formula & symmetry & functional & theoretical min. direct gap [eV] \\
\hline
GeSi$_2$ & Pmna & sX-LDA & 0.646 \\